First-principles data

Crystal  Space group  Functional  Electron effective mass [m₀]
Hg2Be2S3Se  P3m1  PBE  0.11